One impact of a neutral 25 eV He atom on fluorinated (-111) facet of m-HfO2 carrying 18.3 F per nm² (polar angle 0°, aim 0.1 Å from highest Hf, trajectory clearing F at 1.8 Å above the top by 0.54 Å and Hf at the top by 0.10 Å, T_slab = 0 K) was studied in r2SCAN molecular dynamics (remark: not checked against measurements; one trajectory, not a mean), where its outgoing kinetic energy of the scattered helium projectile equals 17.70 eV, its ratio of outgoing to incoming kinetic energy for scattered helium equals 70.8 %, its final polar angle of the scattered He atom relative to the surface normal equals 62 deg and its angle between the incident and final velocities of the scattered He equals 118 deg.